r²SCAN gives As2 Bi1 Sc6 Se3 (C2/m) a V/N of 21.5 Å^3/atom.
PET-OMat-S (machine-learned potential) predicts that TiGeO4 (Cmmm) (at 10 GPa) has a lattice thermal conductivity at 300 K, averaged over x, y and z of 23.03 W m-1 K-1 and a mean phonon thermal conductivity κ_ph at 300 K, excluding phonon-isotope scattering of 23.52 W m-1 K-1.
SOGGA gives SrEuAu2P2 (Imm2) (on the lattice of SrCaAu2P2) a net magnetic moment μ of 1.17 μB/atom.
GAM predicts that Al1 As2 In3 Sb2 (P3m1) (at 2 GPa) has a V/N of 31.3 Å^3/atom.
PBEsol gives Ni3 Si3 Ti2 Zr1 (P3m1) (biaxial ε_∥ = +3%, (0001) plane) a ΔE vs. the undeformed cell of 25.36 meV/atom and an avg. in-plane stress (+ = tension) of 8.876 GPa.
DD-r2SCANH gives Mg1 S1 Se1 Zn1 (Pmm2) (at 1 GPa) a calculated E_g (direct) of 3.837 eV.
LDA predicts that Mo2 Si1 (I4/mcm) ([100]–[001] shear strain: +1.8%) has a density of electronic states g(E) within roughly 0.2 eV on either side of the Fermi level of 0.790 states/eV per atom.
MACE-MPA-0 (machine-learned potential) gives Al3 Ca2 In1 O8 (Pm) a compression modulus of 137 GPa.
HSE06 predicts that As4 Cd1 Hg1 Sr4 (Cm) (biaxial ε_∥ = -1%, (001) plane) has a V/N of 28.7 Å^3/atom.
PBEsol gives kesterite Ag2ZnSiSe4 an E_f of -0.35 eV/atom.
GW (G₀W₀@r2SCAN) predicts that Ba1 I4 Li2 (C2/m) has a calculated E_g (direct) of 6.434 eV.
LDA gives In1 Zn1 Zr2 (P4/mmm) a V/N of 18.9 Å^3/atom.
r²SCAN predicts that Al1 Ga1 Pd2 Sr1 (I-4m2) (constrained to the SrMgPd2Ga lattice) has a density of electronic states g(E) within roughly 0.2 eV on either side of the Fermi level of 0.463 states/eV per atom, a direction-averaged Drude plasma frequency of 5.898 eV, an unscreened plasma energy in the basal plane of 6.687 eV, an orientationally averaged ρλ figure of merit of 11.49 10⁻¹⁶ Ω m² and a product of resistivity and electron mean free path in the ab plane of 8.985 10⁻¹⁶ Ω m².
PBEsol gives TaTiCN (R3m) a basal-plane ρ_e-ph at 300 K of 12.66 uOhm cm, an e-ph resistivity at 300 K (I ∥ c) of 21.11 uOhm cm, an electron-phonon coupling constant λ of 0.553 and an electronic mean free path ℓ at 300 K of 5.736 nm.
PBEsol gives CuAg2Al3S6 (C2) (remark: doubtful) an ε(0) of 8.6.
r2SCAN-L gives Hf2ZrLiN (P4/mmm) a density of electronic states g(E) within roughly 0.2 eV on either side of the Fermi level of 0.540 states/eV per atom.
rVV10 predicts that Mo1 S8 W2 Zr1 (P3m1) (constrained to the W2TiMoS8 lattice) has a density of electronic states g(E) within roughly 0.4 eV on either side of the Fermi level of 0.147 states/eV per atom.
vdW-DF2 gives NaAlS2 (R-3m) an E_f of -1.16 eV/atom.
r²SCAN predicts that stannite-type Cu2ZnGeTe4 (remark: without LO-TO splitting) has a highest phonon wavenumber at q = 0 (without LO–TO splitting) of 223 cm⁻¹.
TASK predicts that As2 Ga3 P1 (P3m1) has a calculated E_g (direct) of 1.933 eV.
MACE-MPA-0 (machine-learned potential) predicts that SrLaRu2Sn2 (P4mm) has a V/N of 25.9 Å^3/atom.
HSE06 gives As1 Mn1 S4 (C2/m) a net magnetic moment μ of 0.38 μB/atom.
PET-OMat-S (machine-learned potential) gives Fe2Ni3Ag (P4/mmm) an E_f of 0.06 eV/atom.
PBEsol predicts that MgBeH2F2 (C2) (remark: doubtful: two programs disagree under PBEsol) has a V/N of 15.1 Å^3/atom.